Calculated properties

c-Si, Au<sub>Si</sub>–In<sub>Si</sub>, net magnetization 1 μB (q = +1), 2 μB (q = 0) by r2SCAN (remark: the spin is unsure; other motions may carry the capture; depends on the cell's size; such barriers missed their lab check, and real ones can be far lower) → Marcus capture barrier (hole capture at charge 0) 0.07 eV
monoclinic HfO2 [P21/c], Ta on Hf's site, net spin 1 μB at charge 0 and 2 μB at charge -1 by r2SCAN (remark: from an extrapolated curve; such barriers missed their lab check, and real ones can be far lower) → Marcus capture barrier (electron capture at charge 0) 0.07 eV
4H-SiC [P63mc], Be on C's site, on the quasi-cubic site of C, net spin 1 μB at charge +3 and 0 μB at charge +2 by HISS (remark: it has rearranged away from the named sites; a lower electronic state was found; such barriers missed their lab check, and real ones can be far lower) → Marcus capture barrier (electron capture at charge +3) 0.98 eV, classical capture barrier from the configuration-coordinate curves (hole capture at charge +2) 0.06 eV, Marcus capture barrier (hole capture at charge +2) 0.03 eV
α-quartz SiO2 [P3221], vacancy of Si, net spin 0 μB at charge -2 and 1 μB at charge -3 by HSE06 (remark: a lower electronic state was found; an unsure charge correction; other motions may carry the capture; one vibration describes it poorly; from an extrapolated curve; such barriers missed their lab check, and real ones can be far lower) → Marcus capture barrier (hole capture at charge -3) 0.18 eV
β-Si<sub>3</sub>N<sub>4</sub> [P6<sub>3</sub>/m, #176], Se<sub>N</sub> defect, N site with 3 Si ligands, mean bond length 1.74 Å, net spin moment 0 μB when the charge is -1 and 1 μB when it is -2, metastable geometry at charge -1 by HSE06 (remark: it has rearranged away from the named sites; one charge is never the lowest (negative U); such barriers missed their lab check, and real ones can be far lower) → Marcus capture barrier (electron capture at charge -1) 0.03 eV, Marcus capture barrier (hole capture at charge -2) 2.20 eV